Simulation summary

Compound  Space group  System  Functional  Remark  Result
AlB2N3  Cm  -  PET-MAD-S 1.6 (machine-learned potential)  -  volume 9 Å³/atom
Ni3Au2Cd3  Pmmm  neutral Au vacancy (next to 4 Cd and 8 Ni), supercell of 32 atoms  DFT-LDA  -  density of states within about 0.4 eV of the Fermi level 0.661 states/eV per atom
B2NP  Cm  -  optB88-vdW  -  hole mass (harmonic mean over directions) 0.392 m_e
GaAlNAs  P3m1  neutral Ga vacancy (4-fold site), 32-atom supercell, referenced to the pure elements  DFT (PBE)  -  defect formation energy 0.2 eV
MoVS2Te2  P3m1  neutral vanadium vacancy, 24-atom supercell, referenced to the pure elements  DFT-LDA  doubtful: it includes the strain energy of another functional's geometry  defect formation energy 2.9 eV
Hf2ZrCN2  Imm2  -  PET-OMAD-S (machine-learned potential)  -  shear modulus (Hill average) 157.7 GPa; Young's modulus (Hill average) 388.6 GPa; Poisson's ratio (Hill average) 0.232; longitudinal speed of sound in a polycrystal 6.284 km/s; transverse speed of sound in a polycrystal 3.712 km/s; elastic Debye temperature 537.7 K
Ca2NI  R-3m  (11-20) face, film thickness 7.5 Å  DFT (PBE)  -  electron affinity 2.1 eV
In2GaAlSb4  Cm  -  DFT (PBE)  -  volume 33 Å³/atom